| compound | case | functional | remark | result |
|---|---|---|---|---|
| the second transition state in the aqueous cleavage of the Si-O bond of SiF3-OSiH3 (a cluster model of SiO2) by water (helped by acetic acid) | 3 further explicit waters, etchant at 1 mol/L, associative path; at this point: Si-O forms | B3LYP-D4/C-PCM | - | distance between the central Si and the leaving O 1.639 Å; modulus of the imaginary frequency ω_i 74 cm^-1; forming Si–O bond distance 2.993 Å; entering group–reaction centre–leaving group angle 178 ° |
| α-cristobalite SiO₂(101) with a surface OCH₃ density of 4.9 nm⁻² | C atom (in C2H5S; bonded to 2 H, C and S) of reacted EtSH (split into C3H8S (with CH3 from the slab, with no bond to the surface) and H (on O)), adsorbed at an areal density of 0.61/nm² | PBEsol ΔSCF on r²SCAN+rVV10 geometries | its lab check passed, but had no case like this; other products may be lower | BE(C 1s) relative to E_vac of the surface prior to adsorption (single-line experimental calibration) 290.38 eV |
| hydrogen interstitial (H_i) in a-In-W-Zn-O with In:W:Zn = 3:1:2 | averaged across samples | HSE | a learned potential made the glass; the activation energy is too high, to judge by measurements on In-Ga-Zn oxides | effective long-range hopping barrier with the deepest site as energy zero, charge +1 1.27 eV |
| reaction Ti(N(CH3)2)2Cl2* → Ti(CH3NCH2)(N(CH3)2)Cl2* + H* on Al-terminated γ-TiAl(110) precovered with 5.8 C2H5 per nm² | slab cell with a surface area of 1.37 nm² | rev-vdW-DF2 | this method missed its lab check on clean surfaces' barriers; the surface itself rearranges; may include a further rebuilding of the surface; it binds differently on the clean surface | difference in gas-referenced transition-state energy between the covered and clean surfaces (covered − clean) 2.42 eV |